First-principles data

| Compound | Symmetry | Case | Theory | Remark | Surface energy σ [J/m^2] |
|---|---|---|---|---|---|
| TaVO5(100) slab | P4/n, #85 | thickness t = 13.6 Å | DFT-PBEsol | - | 0.72 |
| PbCdOCl2(010) slab | P21/c, #14 | thickness t = 12.0 Å | DFT-PBEsol | - | 0.18 |
| Y2SbTe(110) slab | P4/mmm, #123 | thickness t = 15.3 Å | DFT-PBEsol | - | 0.55 |
| Fe6PtNi2(100) slab | C2/m, #12 | thickness t = 10.5 Å | DFT-r2SCAN | doubtful: it includes the strain energy of another functional's geometry | 2.69 |
| ordered Sr0.5Ca0.5TiO3(100) slab | I-42m, #121 | thickness t = 5.4 Å | DFT-PBEsol | - | 0.93 |
| SrGaSi(11-20) slab | P-6m2, #187 | thickness t = 4.2 Å | r²SCAN+rVV10 | - | 1.05 |
| K2CuNbSe4 | Fddd | (010) surface, 16.7 Å film | DFT-PBEsol | - | 0.23 |
| SrSb2(110) slab | P21/m, #11 | thickness t = 9.5 Å | optB88-vdW | doubtful: it includes the strain energy of another functional's geometry | 0.62 |
| PtAg2(10-11) slab | P-3m1, #164 | thickness t = 11.4 Å | DFT (LDA) | doubtful: it includes the strain energy of another functional's geometry | 1.95 |
| MgLaPdAg(11-20) slab | R3m, #160 | thickness t = 9.3 Å | optB88-vdW | doubtful: it includes the strain energy of another functional's geometry | 1.05 |
| Cs2MoOCl5(100) slab | I4mm, #107 | thickness t = 3.6 Å | DFT-r2SCAN | - | 0.14 |
| BaCaGa | P4/nmm | (101) surface, 17.2 Å film | vdW-DF3-opt2 | doubtful: it includes the strain energy of another functional's geometry | 0.58 |